1. BaSiF$_{6}$ (space group Fm$\bar{3}$m), +4.5% biaxial strain in the (001) plane: r2SCAN+D3(BJ) lowest optical-branch frequency at the BZ center (negative for an imaginary mode) 38.16 cm⁻¹, average high-frequency dielectric constant 1.703, zero-frequency electronic refractive index (directional average) 1.305, linear birefringence (e-ray index minus o-ray index) 0.010
2. Pt$_{3}$Cu$_{5}$ (space group R$\bar{3}$m): PBEsol (remark: without LO-TO splitting) highest phonon wavenumber at q = 0 (without LO–TO splitting) 257 cm⁻¹